Simulation summary

We ran r2SCAN-D4//ωB97X-D3(BJ) on the electron-induced dipolar dissociation of gaseous RuH2(CO)2 into H⁻ and RuH(CO)2⁺ (remark: not checked against measurements) and found that its thermochemical threshold at 0 K is 9.72 eV. We ran PBEsol on r2SCAN geometries on vacancy-mediated migration of silicon in cubic Ta (space group Im-3m) (on Ta's site, paired with a vacancy of Ta) (remark: not checked against measurements) and found that its 3D migration barrier is 0.90 eV, its maximum saddle-point energy of the dopant-moving jumps, with the lowest dopant–vacancy pair as zero is 0.71 eV and its solute–vacancy binding energy (positive = attractive) is 0.56 eV.